Calculated properties

We ran HISS on a near-interface V_Si for SiO<sub>2</sub> on polar-face 4H-SiC (model 3) (5.8 Å into the 4H-SiC from interface 1, the Si face, (0001), of 4H-SiC against SiO2, at a site bonded to 4 C) (remark: one site in one model; one charge is only metastable; the same calculation in HSE06 missed its lab check) and found that its position of the -3/-4 charge transition level relative to the valence-band maximum of 4H-SiC is 4.02 eV.